Q: What does r2SCAN give for an In atom (neighbours O at 2.12, 2.12 and 2.13 Å; nearest metal In at 3.25 Å; 2.36 Å from the defect) with the most spin in its sphere at an O vacancy (charge +1; the missing O was bonded to 3 In and 1 Ga; nearest metals In at 2.3 Å, Ga at 2.3 Å, In at 2.4 Å, In at 2.5 Å and In at 3.6 Å) in amorphous InGaZnO4 of low density (4.75 g/cm³) (remark: not checked against measurements; a learned potential made the glass; this method's Ga and In couplings were 30 to 70% too small in two measured radicals; the isotropic part lacks core polarization; this form is never the stable one in HSE06)?
A: The isotropic ¹¹⁵In hyperfine coupling is 2397 MHz, the principal ¹¹⁵In hyperfine value (smallest in size) is 2323 MHz, the principal ¹¹⁵In hyperfine value (middle in size) is 2325 MHz and the principal ¹¹⁵In hyperfine value (largest in size) is 2543 MHz.

Q: What does r2SCAN give for an In atom (neighbours O at 2.09, 2.13, 2.14, 2.15 and 2.24 Å; nearest metal Ga at 2.98 Å; 2.21 Å from the defect) at an O vacancy (charge +1; the missing O was bonded to 1 In and 2 Ga; nearest metals Ga at 1.7 Å, Ga at 2.2 Å, In at 2.2 Å, In at 3.2 Å and Ga at 3.2 Å) in amorphous In-Ga oxide (In:Ga = 3:1) (remark: not checked against measurements; a learned potential made the glass; this method's Ga and In couplings were 30 to 70% too small in two measured radicals; the isotropic part lacks core polarization; this form is never the stable one in HSE06)?
A: The isotropic ¹¹⁵In hyperfine coupling is 276 MHz, the principal ¹¹⁵In hyperfine value (smallest in size) is 242 MHz, the principal ¹¹⁵In hyperfine value (middle in size) is 246 MHz and the principal ¹¹⁵In hyperfine value (largest in size) is 340 MHz.

Q: What does HSE06 on r2SCAN geometries give for an In atom (neighbours O at 2.07, 2.13, 2.21 and 2.22 Å; nearest metal Zn at 3.24 Å; 2.04 Å from the defect) with the most spin in its sphere at an O vacancy (charge +1; the missing O was bonded to 4 In; nearest metals In at 2.0 Å, In at 2.3 Å, In at 2.4 Å, In at 2.8 Å and Zn at 3.7 Å) in In-Zn-O in the amorphous phase (In:Zn at. ratio 2:1) (remark: not checked against measurements; a learned potential made the glass; the structure isn't a minimum in HSE06; it may ionize in a larger cell; this method's Ga and In couplings were 30 to 70% too small in two measured radicals; the isotropic part lacks core polarization; this form is never the stable one in HSE06)?
A: The isotropic ¹¹⁵In hyperfine coupling is 4169 MHz, the principal ¹¹⁵In hyperfine value (smallest in size) is 4070 MHz, the principal ¹¹⁵In hyperfine value (middle in size) is 4072 MHz and the principal ¹¹⁵In hyperfine value (largest in size) is 4365 MHz.

Task: estimate the HSE06 on r2SCAN geometries result for an In atom (neighbours O at 2.05, 2.11, 2.11, 2.19 and 2.55 Å; nearest metal Zn at 3.05 Å; 4.22 Å from the defect) at an O vacancy (charge +1; the missing O was bonded to 1 In, 1 Ga and 1 Zn; nearest metals Ga at 1.7 Å, Zn at 1.9 Å, In at 2.1 Å, In at 3.2 Å and Ga at 3.3 Å) in amorphous 4:2:3 indium-gallium-zinc oxide (remark: not checked against measurements; a learned potential made the glass; this method's Ga and In couplings were 30 to 70% too small in two measured radicals; the isotropic part lacks core polarization; this form is never the stable one in HSE06).
Answer: isotropic ¹¹⁵In hyperfine coupling 43.7 MHz, principal ¹¹⁵In hyperfine value (smallest in size) 42.2 MHz, principal ¹¹⁵In hyperfine value (middle in size) 42.7 MHz and principal ¹¹⁵In hyperfine value (largest in size) 46.2 MHz

Task: estimate the r2SCAN result for an In atom (neighbours O at 2.07, 2.12, 2.24, 2.29, 2.29 and 2.42 Å; nearest metal Zn at 3.14 Å; 4.12 Å from the defect) at an O vacancy (charge +1; the missing O was bonded to 1 In and 2 Zn; nearest metals Zn at 1.8 Å, In at 2.0 Å, Zn at 2.3 Å, Zn at 3.4 Å and Zn at 3.5 Å) in amorphous In-Zn oxide (In:Zn = 1:1) (remark: not checked against measurements; a learned potential made the glass; this method's Ga and In couplings were 30 to 70% too small in two measured radicals; the isotropic part lacks core polarization; this form is never the stable one in HSE06).
Answer: isotropic ¹¹⁵In hyperfine coupling 25.9 MHz, principal ¹¹⁵In hyperfine value (smallest in size) 24.2 MHz, principal ¹¹⁵In hyperfine value (middle in size) 24.2 MHz and principal ¹¹⁵In hyperfine value (largest in size) 29.4 MHz

Task: estimate the HSE06 on r2SCAN geometries result for an In atom (neighbours O at 2.07, 2.08, 2.15, 2.18 and 2.25 Å; nearest metal Zn at 2.97 Å; 4.83 Å from the defect) at an O vacancy (charge +1; the missing O was bonded to 1 In and 2 Zn; nearest metals Zn at 1.6 Å, In at 2.0 Å, Zn at 2.5 Å, Zn at 3.3 Å and Zn at 3.4 Å) in amorphous 2:1:3 indium-gallium-zinc oxide (remark: not checked against measurements; a learned potential made the glass; the structure isn't a minimum in HSE06; it may ionize in a larger cell; this method's Ga and In couplings were 30 to 70% too small in two measured radicals; the isotropic part lacks core polarization; this form is never the stable one in HSE06).
Answer: isotropic ¹¹⁵In hyperfine coupling 79.2 MHz, principal ¹¹⁵In hyperfine value (smallest in size) 77.7 MHz, principal ¹¹⁵In hyperfine value (middle in size) 77.8 MHz and principal ¹¹⁵In hyperfine value (largest in size) 82.1 MHz

Task: estimate the HSE06 on r2SCAN geometries result for an In atom (neighbours O at 2.05, 2.10, 2.16 and 2.27 Å; nearest metal In at 3.13 Å; 2.23 Å from the defect) with the most spin in its sphere at an O vacancy (charge +1; the missing O was bonded to 4 In; nearest metals In at 1.9 Å, In at 2.2 Å, In at 2.3 Å, In at 2.6 Å and In at 3.6 Å) in non-crystalline In$_2$O$_3$ (remark: not checked against measurements; a learned potential made the glass; it may ionize in a larger cell; this method's Ga and In couplings were 30 to 70% too small in two measured radicals; the isotropic part lacks core polarization; this form is never the stable one in HSE06).
Answer: isotropic ¹¹⁵In hyperfine coupling 2202 MHz, principal ¹¹⁵In hyperfine value (smallest in size) 2125 MHz, principal ¹¹⁵In hyperfine value (middle in size) 2126 MHz and principal ¹¹⁵In hyperfine value (largest in size) 2354 MHz

Task: estimate the r2SCAN result for an In atom (neighbours O at 2.10, 2.13, 2.13, 2.20, 2.26 and 2.34 Å; nearest metal Zn at 3.07 Å; 4.94 Å from the defect) at an O vacancy (charge +1; the missing O was bonded to 1 In and 2 Zn; nearest metals Zn at 1.8 Å, In at 1.8 Å, Zn at 1.9 Å, Ga at 3.5 Å and Ga at 3.7 Å) in amorphous In-Ga-Zn oxide (In:Ga:Zn = 1:2:1) (remark: not checked against measurements; a learned potential made the glass; this method's Ga and In couplings were 30 to 70% too small in two measured radicals; the isotropic part lacks core polarization; this form is never the stable one in HSE06).
Answer: isotropic ¹¹⁵In hyperfine coupling 59.7 MHz, principal ¹¹⁵In hyperfine value (smallest in size) 58.5 MHz, principal ¹¹⁵In hyperfine value (middle in size) 58.6 MHz and principal ¹¹⁵In hyperfine value (largest in size) 62.0 MHz

Q: What does HSE06 on r2SCAN geometries give for an In atom (neighbours O at 2.09, 2.10, 2.13, 2.14 and 2.16 Å; nearest metal Zn at 3.28 Å; 5.2 Å from the defect) at an O vacancy (charge +1; the missing O was bonded to 1 In, 1 Ga and 2 Zn; nearest metals Ga at 2.0 Å, Zn at 2.1 Å, Zn at 2.3 Å, In at 2.6 Å and Ga at 3.3 Å) in amorphous 3:1:2 indium-gallium-zinc oxide (remark: not checked against measurements; a learned potential made the glass; this method's Ga and In couplings were 30 to 70% too small in two measured radicals; the isotropic part lacks core polarization; this form is never the stable one in HSE06)?
A: The isotropic ¹¹⁵In hyperfine coupling is 47.4 MHz, the principal ¹¹⁵In hyperfine value (smallest in size) is 46.2 MHz, the principal ¹¹⁵In hyperfine value (middle in size) is 46.5 MHz and the principal ¹¹⁵In hyperfine value (largest in size) is 49.6 MHz.

Q: What does HSE06 on r2SCAN geometries give for an In atom (neighbours O at 2.07, 2.07 and 2.12 Å; nearest metal Zn at 2.99 Å; 3.38 Å from the defect) with the most spin in its sphere at an O vacancy holding one H (charge 0; as H on metal; the missing O was bonded to 3 In and 1 Zn; nearest metals Zn at 1.9 Å, In at 2.2 Å, In at 2.8 Å, In at 3.4 Å and Zn at 3.8 Å) in amorphous In-Ga-Zn oxide (In:Ga:Zn = 1:1:2) (remark: not checked against measurements; a learned potential made the glass; this method's Ga and In couplings were 30 to 70% too small in two measured radicals; the isotropic part lacks core polarization; this form is never the stable one in HSE06)?
A: The isotropic ¹¹⁵In hyperfine coupling is 4029 MHz, the principal ¹¹⁵In hyperfine value (smallest in size) is 3930 MHz, the principal ¹¹⁵In hyperfine value (middle in size) is 3937 MHz and the principal ¹¹⁵In hyperfine value (largest in size) is 4221 MHz.

Q: What does HSE06 on r2SCAN geometries give for an In atom (neighbours O at 2.04, 2.13, 2.14, 2.23 and 2.23 Å; nearest metal Ga at 2.95 Å; 4.39 Å from the defect) at an O vacancy (charge +1; the missing O was bonded to 1 In and 2 Ga; nearest metals Ga at 1.8 Å, Ga at 1.9 Å, In at 2.0 Å, Ga at 3.0 Å and Ga at 3.3 Å) in In-Ga-O in the amorphous phase (In:Ga at. ratio 1:2) (remark: not checked against measurements; a learned potential made the glass; this method's Ga and In couplings were 30 to 70% too small in two measured radicals; the isotropic part lacks core polarization; this form is never the stable one in HSE06)?
A: The isotropic ¹¹⁵In hyperfine coupling is 148 MHz, the principal ¹¹⁵In hyperfine value (smallest in size) is 146 MHz, the principal ¹¹⁵In hyperfine value (middle in size) is 146 MHz and the principal ¹¹⁵In hyperfine value (largest in size) is 152 MHz.

Task: estimate the r2SCAN result for an In atom (neighbours O at 2.06, 2.17, 2.25 and 2.25 Å; nearest metal Zn at 2.94 Å; 3.85 Å from the defect) with the most spin in its sphere at an O vacancy holding one H (charge 0; as H on metal; the missing O was bonded to 1 In and 2 Ga; nearest metals In at 2.0 Å, Zn at 2.2 Å, In at 3.1 Å, Ga at 3.2 Å and Ga at 3.2 Å) in amorphous 2:3:1 indium-gallium-zinc oxide (remark: not checked against measurements; a learned potential made the glass; this method's Ga and In couplings were 30 to 70% too small in two measured radicals; the isotropic part lacks core polarization; this form is never the stable one in HSE06).
Answer: isotropic ¹¹⁵In hyperfine coupling 4311 MHz, principal ¹¹⁵In hyperfine value (smallest in size) 4224 MHz, principal ¹¹⁵In hyperfine value (middle in size) 4226 MHz and principal ¹¹⁵In hyperfine value (largest in size) 4484 MHz